DFT results

crystal & space group & functional & magnetic moment [Bohr magnetons per atom] \\
\hline
orthorhombic Y$_3$In$_2$Al & Cmmm, no. 65 & r2SCAN & 0.0 \\